Simulation summary

crystal; case; theory; remark; transition level above valence band of amorphous In2O3 (-1/-2) [eV]
interstitial oxygen near the interface between amorphous HfO₂ and the underlying amorphous In₂O₃; interface 1, depth 1.4 Å into a-In₂O₃, CN(In) = 2 and CN(O) = 1 for charge +2, CN(In) = 4 for charge -2; r²SCAN; "one site in one model; a metastable level in HSE06; the glass itself may hold the carrier; not converged with the cell's size; the same calculation in HSE06 missed its lab check"; 0.52